{"formula": "Hf2TiNi4Ge4", "sg": "Immm", "case": "+1.6% uniaxial strain along [010]", "xc": "PBEsol", "volume [Å³ per atom]": 14}
{"formula": "K₂TeI₂Br₂", "sg": "P4₂/mnm, #136", "xc": "PET-OMAD-S (machine-learned potential)", "volume [Å³ per atom]": 38}
{"formula": "MgCd2Sn2S5", "sg": "R-3m", "xc": "HSE06", "volume [Å³ per atom]": 21}
{"formula": "TaMoRu₂Ni₂Si₆", "sg": "Cm, #8", "xc": "r2SCAN", "volume [Å³ per atom]": 15}
{"formula": "K₂TeCl₄Br₂", "sg": "I4/mmm, #139", "xc": "r2SCAN", "volume [Å³ per atom]": 31}
{"formula": "FePd₄Ni₄", "sg": "C2/m, #12", "xc": "PET-OMat-S (machine-learned potential)", "volume [Å³ per atom]": 13}
{"formula": "BaLaFeSbO₆", "sg": "Cm, #8", "xc": "r2SCAN", "volume [Å³ per atom]": 13}
{"formula": "Zr₂Co₂Cu", "sg": "C2/c, #15", "xc": "PET-OMat-S (machine-learned potential)", "volume [Å³ per atom]": 15}
{"formula": "LiAg₂SbSe₄", "sg": "P-42m, #111", "xc": "PET-OMat-S (machine-learned potential)", "volume [Å³ per atom]": 35}
{"formula": "Co₄Pd₅Ni", "sg": "P2/m, #10", "xc": "PET-OMat-S (machine-learned potential)", "volume [Å³ per atom]": 13}
{"formula": "Mg3HfTi2Ag6", "sg": "Cmmm", "case": "+2% uniaxial strain along [100]", "xc": "MACE-MPA-0 (machine-learned potential)", "remark": "doubtful: it relaxed to a cell whose proportions differ from the given one's by over 8%", "volume [Å³ per atom]": 19}
{"formula": "Mo₄W₅", "sg": "C2/m, #12", "case": "-2% (001) biaxial strain", "xc": "PET-MAD-S 1.6 (machine-learned potential)", "volume [Å³ per atom]": 16}
{"formula": "HfTi₂SSe₅", "sg": "P3m1, #156", "xc": "rev-vdW-DF2", "volume [Å³ per atom]": 22}
{"formula": "AgCN", "sg": "R3m, #160", "case": "-1% (11-20) biaxial strain", "xc": "LDA", "remark": "doubtful: it relaxed to a cell whose proportions differ from the given one's by over 8%", "volume [Å³ per atom]": 16}
{"formula": "LaY₂Co₂B₂O₃", "sg": "I4/mmm, #139", "xc": "PET-OMat-S (machine-learned potential)", "volume [Å³ per atom]": 13}
{"formula": "PbNi₂Cl₆", "sg": "P-31m, #162", "xc": "r2SCAN", "volume [Å³ per atom]": 23}
{"formula": "BaSrAgAs", "sg": "F-43m", "xc": "PET-MAD-S 1.6 (machine-learned potential)", "volume [Å³ per atom]": 31}
{"formula": "VNb₂WSe₈", "sg": "Pmm2, #25", "xc": "rVV10", "volume [Å³ per atom]": 22}
{"formula": "Cs₂RbLaF₆", "sg": "Fm-3m, #225", "xc": "HSE06", "volume [Å³ per atom]": 25}
{"formula": "BaMg₂Pd", "sg": "Cmcm, #63", "xc": "r2SCAN", "volume [Å³ per atom]": 27}
{"formula": "GaCdBi₂", "sg": "Fm-3m, #225", "xc": "HSE12s+SOC", "volume [Å³ per atom]": 27}
{"formula": "NaClF", "sg": "I4/mmm", "xc": "r2SCAN", "volume [Å³ per atom]": 17}
{"formula": "La₂CoNiCu₂Si₄", "sg": "P4mm, #99", "case": "+1.5% (110) biaxial strain", "xc": "PET-OMat-S (machine-learned potential)", "volume [Å³ per atom]": 17}
{"formula": "Ta₅Cr₂", "sg": "C2/m, #12", "xc": "PBEsol", "volume [Å³ per atom]": 16}